Calculated properties

Task: estimate the ωB97M-V/SMD//B3LYP-D4 with 12 explicit outer waters result for the aqueous equilibrium [TaO(H3SiO4)(OH)3(H2O)]⁻ ⇌ [TaO(H2SiO4)(OH)3(H2O)]²⁻ + H⁺ (ligand, in any protonation state: silicate) (remark: this method missed its lab check; the method's mean absolute error on like measurements is 1.6 log units).
Answer: acid dissociation constant (pKa) at 25 °C 9.5 and ΔrG° at 25 °C 54.1 kJ mol⁻¹